DFT results

When Hf3TiN (Pm-3m) is calculated with r²SCAN+SOC, the electronic density of states near the Fermi level (within about 0.2 eV) is 0.882 states/eV per atom.